First-principles data

We ran hybrid DFT (HSE06) on TiMoCN (space group I4̄m2, tetragonal) (remark: doubtful: it includes the strain energy of another functional's geometry) and found that its formation energy from the elements is -0.7 eV/atom.
We ran SevenNet-0 (machine-learned potential) on CrTiCoSi (space group F4̄3m, cubic) (fixed CrMnCoSi cell) (remark: without LO-TO splitting) and found that its highest-frequency Γ mode without LO–TO splitting is 335 cm⁻¹.